DFT results

r2SCAN+SOC gives CsNa₂Bi (space group P-3m1, No. 164) (remark: doubtful: it includes the strain energy of another functional's geometry) an enthalpy of formation of -0.50 eV atom⁻¹.

r2SCAN+rVV10 gives a (110)-oriented LaCN₂F surface (space group P2₁/m, No. 11) (film thickness 12.6 Å) (remark: doubtful: the cell isn't fully relaxed) an E_vac − E_CBM of 2.25 eV.